Simulation summary

[BEEF-vdW] intermetallic Ta5Ru6Pt (Immm, #71), (010) facet, 10.2 Å thin film (remark: doubtful: it includes the strain energy of another functional's geometry): specific surface energy = 2.50 J m-2